When GaMnNbRh (space group F-43m) is calculated with r2SCAN + spin-orbit coupling, the magnetic anisotropy constant is -0.19 MJ/m³ and the magnetic anisotropy energy is -0.071 meV per magnetic atom.

We ran r2SCAN+U on NbO6V2 (space group P1) and found that its rms displacement along one axis at 298 K (Nb) is 0.058 Å, its rms displacement along one axis at 298 K (V) is 0.060 Å and its rms displacement along one axis at 298 K (O) is 0.079 Å.

We ran r2SCAN on CoRh5Sc6 (space group Cmmm) and found that its Curie temperature is 310 K, its mean field temperature is 397 K, its Curie Weiss temperature is 397 K and its magnon bandwidth is 315 meV.

We ran r2SCAN with HSE06 band edges on interstitial O in anatase TiO2 (space group I41/amd) (remark: further charges may be stable) and found that its zero phonon line (electron capture at charge +3) is 2.51 eV, its relaxation energy (electron capture at charge +3) is 1.02 eV, its mean phonon energy (electron capture at charge +3) is 87 meV, its lower bound on the Huang Rhys factor (electron capture at charge +3) is 11.8, its classical barrier to nonradiative capture (electron capture at charge +3) is 0.54 eV and its emission peak if radiative (electron capture at charge +3) is 1.49 eV.